DFT results

1. ZrIr2Ga (I4/mmm), on the lattice of TiIr2Ga: MS1 density of states within about 0.2 eV of the Fermi level 0.210 states/eV per atom, mean Fermi velocity 8.911 10⁵ m/s
2. RuDySi3 (I4mm, no. 107): PBEsol+SOC largest spin moment on one atom 4.558 μB, largest orbital moment on one atom, in size 3.016 μB
3. CsRbMg2As2 (P4mm): PET-MAD-S 1.6 (machine-learned potential) volume 29.9 Å³/atom
4. GaNaCs2H6 (Fm-3m, no. 225): r2SCAN+D3(BJ) lowest optical phonon at the zone centre (negative if imaginary) 83.01 cm⁻¹, mean electronic relative permittivity 3.784, long-wavelength refractive index (mean over directions) 1.945, birefringence (extraordinary less ordinary index) 0.000
5. HgAu2SiS2Se2 (Fmm2, no. 42): HSE formation energy -0.22 eV/atom
6. Pt2LaCaAs2 (P-3m1, no. 164): SevenNet-0 (machine-learned potential) shear modulus (Hill average) 20.38 GPa, Young's modulus (Hill average) 56.01 GPa, elastic constant C11 143.2 GPa, elastic constant C12 105.7 GPa, elastic constant C13 49.51 GPa, elastic constant C33 66.58 GPa
7. CaBiF5 (C2/c): HSE06+BSE binding energy of the lowest direct exciton 1.158 eV, energy of the lowest bright exciton 4.899 eV, refractive index at 589 nm with excitons 1.840
8. TaLaBa2O6 (R-3, no. 148), -3% isotropic strain within the (0001) plane: PET-OMat-S (machine-learned potential) energy relative to the unstrained cell 17.84 meV/atom, mean in-plane stress, positive in tension -5.401 GPa
9. SnLaP2 (P4/mmm, no. 123): GGA-PBEsol volume 24.7 Å³/atom
10. CuFr5O2Se (P4/mmm, no. 123): optPBE-vdW computed band gap 0.19 eV
11. Al4Se5S (P1, no. 1): HSE mean distance from S to its 2 nearest neighbours 2.314 Å
12. NiPtAuTa (I-4m2, no. 119), cell parameters taken from TaIrPtNi: r²SCAN mean distance to the nearest neighbour 2.714 Å, mean distance from the Au site to its 12 nearest neighbours 2.726 Å
13. PbZnSr2Te4 (P2/m, no. 10): r²SCAN mean distance from the Zn site to its 6 nearest neighbours 3.054 Å
14. RbCa2Cl5 (Immm): GGA-PBEsol formation energy -2.36 eV/atom
15. VWTa2C4 (Pmm2, no. 25): HSE density of states within about 0.2 eV of the Fermi level 0.550 states/eV per atom
16. SrLaNaSSe2 (Cmcm), on the lattice of SrLaAgSSe2: HSE (remark: without LO-TO splitting) highest zone-center phonon 309 cm-1